Computed values

## (H3Si)3N adsorbed on pristine Ti(0001), coverage 0.84 per nm², reacted: split into Si3NH3 (on Ti) and 6 × H (on Ti), 6 Si-H bonds opened
r2SCAN+rVV10 results
remark: may include a change of the slab's magnetic state; the slab's magnetism is unchecked; the slab's magnetism is probably much exaggerated; some Bader basins are ill defined
total Bader charge of the atoms originally in the adsorbate: -6.47 e

## F2 adsorbed on hydroxylated wurtzite ZnO(0001), with 5.6 bridging OH per nm², coverage 0.92 per nm², reacted: split into 2 × F (on Zn), 1 F-F bond opened
r2SCAN+rVV10 results
remark: a self-trapped state could be lower; the gap nearly closes, so it's sensitive to the cell and method; the slab has an unscreened polarization field
total Bader charge of the atoms originally in the adsorbate: -1.59 e
adsorption-induced vacuum level shift: 0.98 eV
unsigned net spin moment of the adsorbate by Hirshfeld population analysis: 0.00 μB